Calculated properties

compound & method & Vickers hardness (empirical model) [GPa] & longitudinal wave speed c$_L$ in a polycrystal [km/s] & aggregate shear-wave velocity V$_S$ [km/s] & θ$_D$ from elastic constants [K] & experiment \\
\hline
zincblende gallium antimonide & PBE & 4.304 & 3.978 & 2.317 & 246.4 & hardness = 450 kgf/mm² (zincblende), longitudinal speed of sound = 4.3 km/s, transverse speed of sound = 2.52 km/s, Debye temperature = 265 K (bulk value) \\
zincblende indium antimonide & optB88-vdW & 2.785 & 3.389 & 1.844 & 185.1 & Vickers hardness = 2.2 GPa (sphalerite, 50 g load), longitudinal speed of sound = 3.59 km/s (293 K), transverse speed of sound = 1.91 km/s (293 K), Debye temperature = 203 K \\